{"formula": "Mo(110) surface with a 1/2 ML (2×1) oxygen overlayer in threefold sites", "case": "surface Mo atom (bonded to O and 10 Mo, and to O of the adsorbate; 1.1 Å below the adsorbate-free surface's top heavy atom) beside intact adsorbed BuOH, coverage 0.89 per nm²", "xc": "r²SCAN+rVV10", "bond length Mo-O [Å]": 2.05, "shortest bond length Mo-Mo [Å]": 2.59, "longest bond length Mo-Mo [Å]": 3.19, "bond length Mo-O (to the adsorbate) [Å]": 2.36}